Computed values

| compound | space group | case | functional | remark | result |
|---|---|---|---|---|---|
| α-Al<sub>2</sub>O<sub>3</sub>(0001) (hydroxylated, bridging OH: 15.3 nm⁻²) | - | band of the Ru-C stretch of CH bonded to two C and Ru (mixed with the skeletal bend at CH bonded to two C and Ru; the lower in wavenumber of 2 such; one mode per cell) at the reacting site after the step Ru(chd)(CO)3 → Ru(chd)(CO)2* + CO (chd = 1,3-cyclohexadiene), slab model with a cell area of 1.4 nm² | r2SCAN+rVV10 | such values missed their lab check in r2SCAN+rVV10; the product may have lower forms | harmonic vibrational frequency 383 cm-1; ν̃_harm with H replaced by ²H 352 cm-1 |
| CuAu-I ordered InGaAs<sub>2</sub> | - | Be<sub>Ga</sub>–Si<sub>In</sub> center, In and Ga in alternate (001) planes (the real alloy is mostly random), charge 0, atom: Be with 4 As at 2.29 to 2.41 Å, part of the defect | r²SCAN | - | net Bader charge on Be in the ground state 1.54 e |
| amorphous 1:4:1 indium-gallium-zinc oxide | - | Ga atom (bonded to 4 O; 3.35 Å from the defect) at an O vacancy (charge 0; the missing O was bonded to 1 In and 2 Ga; nearest metals Ga at 1.3 Å, In at 1.9 Å, Ga at 2.0 Å, Zn at 3.3 Å and Ga at 3.4 Å) | HSE06 on r2SCAN geometries | such values missed their lab check; a learned potential made the glass | ⁷¹Ga C_Q 21.4 MHz |
| rutile SnO2 | P42/mnm | Al on Sn's site next to Sb on Sn's site, charge +1, spin 1/2, about C1 symmetry, nucleus: Sn with 6 O at 2.03 to 2.22 Å, 2.22 Å from the atom with the most spin, the higher in isotropic coupling's size of 2 such | PBEsol on HSE06 geometries | - | site spin magnetisation (Voronoi-cell integration) -0.005 electrons |
| γ-InSe:Br (R3m) with 2% of Se replaced by Br (3.4 × 10^20 cm^-3) | - | bulk layered crystal, ordered array of neutral dopants, site bonded to 3 In in the upper half of its layer (along z), undoped r2SCAN+rVV10 lattice, site symmetry 3m, no SOC | TASK on r2SCAN+rVV10 geometries | not checked against measurements; another form is close in energy, and other methods may prefer it | Fermi level relative to the conduction band minimum in the rigid-band model of the undoped host with the same number of electrons 0.629 eV; density of states at E<sub>F</sub> with the host bands unperturbed and E<sub>F</sub> shifted to give the same electron concentration 2.5e+21 per eV per cm³ |
| ZnEt2 adsorbed on bare Ru(10-10) | - | coverage 1.09 per nm², intact | r2SCAN+rVV10 | this method missed its lab check; at best metastable, as a reacted form is lower in r2SCAN+rVV10 | E<sub>ads</sub> (negative for stable adsorption) -3.07 eV |
| amorphous In-Zn-O with In:Zn = 1:2 | - | O atom (bonded to 3 In and 1 Zn at 2.00 to 2.17 Å), pristine, quenched model 7 | LAK on r2SCAN geometries | such values missed their lab check; a learned potential made the glass | ¹⁷O NMR quadrupolar coupling parameter C_Q 1.45 MHz |
| monoclinic ZrO2 | P21/c | Au on Zr's site, net spin 1 μB at charge -4 and 0 μB at charge -5 | HSE06 | it has rearranged away from the named sites; one charge is never the lowest (negative U); an unsure charge correction; the host also self-traps holes; such barriers missed their lab check, and real ones can be far lower | Marcus activation energy for hole capture by the defect in charge state -5 1.39 eV |
| amorphous Ga-Zn-O with Ga:Zn = 1:1 | - | Ga atom (bonded to 4 O; 3.80 Å from the defect) at an O vacancy holding one H (charge +1; as H on metal; the missing O was bonded to 1 Ga and 2 Zn; nearest metals Zn at 1.6 Å, Zn at 1.9 Å, Ga at 2.8 Å, Ga at 3.2 Å and Ga at 3.4 Å) | HSE06 on r2SCAN geometries | such values missed their lab check; a learned potential made the glass; includes a lasting rearrangement of the glass | ⁷¹Ga C_Q -17.8 MHz |
| interstitial hydrogen near the interface between GeO<sub>2</sub> and Ge(111) | - | depth 2.9 Å in Ge (interface 1), bonded to 1 Ge in charge state +1 and to 1 Ge in charge state -1 | HSE06 | one site in one model; shallow levels aren't counted; its depth differs with its charge | stable charge state at the Ge VBM 1 e; most stable charge state for a Fermi level at the Ge conduction-band edge -1 e |
| ScCp2 adsorbed on Sc/Si-terminated ScSi(010) (axes c < a < b) | - | - | r2SCAN+rVV10//rev-vdW-DF2 | the same calculation in rev-vdW-DF2 missed its lab check | E<sub>f</sub> [reference phases: Sc(s), CH<sub>4</sub>(g), H<sub>2</sub>(g)] 8.90 eV |
| amorphous In-Ga-Zn oxide (In:Ga:Zn = 5:1:3) | - | O atom (bonded to 1 In, 1 Ga and 2 Zn at 1.85 to 2.17 Å) (the lower in coupling of 2 such), defect-free, quenched sample 5 | LAK on r2SCAN geometries | such values missed their lab check; a learned potential made the glass | ¹⁷O NMR quadrupolar coupling parameter C_Q -2.60 MHz |
| bare Mo(110) | - | band of the antisymmetric deformation of CH3 bonded to Al and Mo (the lower in wavenumber of 2 such; one mode per cell) at the reacting site after the step AlMe3 → AlMe2* + Me*, 1.1 nm² cell | r2SCAN+rVV10 | not checked against measurements; the product may have lower forms | surface-normal component of the infrared intensity per cell 0.0 km/mol |
| gas-phase reaction WOF<sub>4</sub> + PH<sub>3</sub> → WO(PH<sub>2</sub>)F<sub>3</sub> + HF | - | - | PBE0-D3(BJ)//ωB97X-D3(BJ) | the same calculation in ωB97M-V missed its lab check on transition metals' reaction enthalpies | enthalpy change of the reaction at 298 K 93.7 kJ/mol |
| gas-phase dissociative ionization e⁻ + GaMe(SMe) → GaMe + SMe⁺ (rearranged) + 2 e⁻ | - | - | CCSD(T)//ωB97X-D3(BJ) | not checked against measurements | thermochemical threshold E<sub>th</sub>(0 K) 9.66 eV |
| interstitial B in the subsurface of Si-terminated NiSi<sub>2</sub>(111) | - | 2.0 boron atoms per nm², in the most stable of the sites lying 2.58 to 5.16 Å under the surface | r2SCAN+rVV10 on rescaled rev-vdW-DF2 geometries | the same calculation in rev-vdW-DF2 missed its lab check on pure metals | energy change on absorbing one boron atom from BH<sub>3</sub> gas, leaving 3/2 H<sub>2</sub> in the gas phase (negative if energy is released) 2.55 eV; relative energy vs. surface B 1.59 eV |
| CH<sub>2</sub>C(CH<sub>2</sub>)N* → CH<sub>2</sub>CN* + CH<sub>2</sub>* on Al-terminated NiAl(100) | - | - | harmonic transition-state theory on r2SCAN+rVV10//rev-vdW-DF2 | the same calculation in rev-vdW-DF2 missed its lab check on barriers | log10 of the forward rate coefficient in s⁻¹ at 200 °C -12.7; log10 of the forward rate coefficient in s⁻¹ at 300 °C -8.0; log10 of the forward rate coefficient in s⁻¹ at 400 °C -4.7; log10 of the reverse reaction rate per site in s⁻¹ at unit coverages and 300 °C -3.5 |
| tetragonal polymorph of Hf<sub>0.25</sub>Zr<sub>0.75</sub>O<sub>2</sub> (P42/nmc) with silicon replacing 6.25% of the host cations | - | fully relaxed, single Zr<sub>23</sub>Hf<sub>7</sub>Si<sub>2</sub>O<sub>64</sub> SQS | r²SCAN | not checked against measurements | min(a<sub>pc</sub>, b<sub>pc</sub>, c<sub>pc</sub>) 5.069 Å; intermediate pseudocubic lattice constant 5.070 Å; longest edge of the pseudocubic cell 5.244 Å |
| gaseous GeH(NH2)3 | - | name: triaminogermane | binary-encounter-Bethe (BEB) theory on G0W0 levels//ωB97X-D3(BJ) | not checked against measurements | total EI cross section (10 eV) 0.0824 Å²; total EI cross section (12 eV) 0.705 Å²; total EI cross section (15 eV) 2.07 Å²; total EI cross section (20 eV) 4.70 Å²; total EI cross section (30 eV) 8.52 Å²; total EI cross section (50 eV) 11.7 Å² |
| orthorhombic ZrSi<sub>2</sub> | Cmcm | V_Zr–Cl complex, Cl surrounded by 3 Zr and 7 Si, with matrix Si pushed off the regular sites | RPBE on rescaled r2SCAN geometries | not checked against measurements | binding energy of interstitial chlorine to the vacancy excluding ZPE (positive for attraction) 2.21 eV; Cl–vacancy binding energy (relative to interstitial Cl, positive for attraction, with r2SCAN ZPE correction) 2.21 eV |
| cubic AlAs | F-43m | (111)[11-2] shear test under a steady hydrostatic tensile preload of 2 GPa, otherwise free to deform, stress and strain zeroed after preloading | PBEsol | - | shear component of the Cauchy stress at an imposed shear strain of 21% 4.42 GPa; shear component of the Cauchy stress at an imposed shear strain of 24.5% 4.77 GPa; shear component of the Cauchy stress at an imposed shear strain of 28% 5.03 GPa; shear component of the Cauchy stress at an imposed shear strain of 31.5% 5.15 GPa; shear component of the Cauchy stress at an imposed shear strain of 35% 5.19 GPa; shear component of the Cauchy stress at an imposed shear strain of 38.5% 5.11 GPa |
| tetragonal TiAl | P4/mmm | L1₀, compressive loading along [110], remaining stress components relaxed to zero | r²SCAN | past the first instability in r2SCAN | (V − V<sub>0</sub>)/V<sub>0</sub> at 14% strain in compression -7.3 %; (V − V<sub>0</sub>)/V<sub>0</sub> at 16% strain in compression -8.5 %; (V − V<sub>0</sub>)/V<sub>0</sub> at 18% strain in compression -10.2 %; (V − V<sub>0</sub>)/V<sub>0</sub> at 20% strain in compression -11.4 %; (V − V<sub>0</sub>)/V<sub>0</sub> at 22% strain in compression -12.6 %; (V − V<sub>0</sub>)/V<sub>0</sub> at 24% strain in compression -14.1 % |
| Zn2SnO4 (P4122) with Ta on 25% of the Sn sites (3.1×10²¹ cm⁻³) | - | periodic array of neutral dopants, at the undoped r2SCAN lattice, no spin-orbit coupling | LAK on r2SCAN geometries | not checked against measurements; one dopant per cell can't show mixed charge states | free-electron-to-donor ratio n/N<sub>D</sub> 1 |
| cubic CoSi | P2<sub>1</sub>3 | freestanding (111) thin film (t = 0.76 nm), asymmetric 12-layer slab, Co-terminated top cut 0.71 Å above the underlying Si layer, ordered Cl adlayer of 3 atoms nm⁻² on top, 300 K, transport direction [10-1] | RPBE on rescaled r2SCAN geometries | not checked against measurements; functionals differ widely on its moments | ballistic conductance per unit width for a Fermi level shift of -0.2 eV 2.14 G₀/nm; ballistic conductance per unit width for a Fermi level shift of -0.1 eV 2.06 G₀/nm; ballistic conductance per unit width for a Fermi level shift of +0.1 eV 3.03 G₀/nm; ballistic conductance per unit width for a Fermi level shift of +0.2 eV 2.04 G₀/nm |